Computed values

monoclinic AlIn<sub>3</sub>N<sub>2</sub>As<sub>2</sub> (Cm) / GGA-PBEsol (remark: without LO-TO splitting) / highest optical phonon frequency at Γ 604 cm⁻¹
orthorhombic PtCoB<sub>2</sub> (Amm2), cell parameters taken from CoNiB<sub>2</sub> / WC / density of states within about 0.2 eV of the Fermi energy 0.345 states/eV per atom / average Fermi velocity 4.968 10⁵ m/s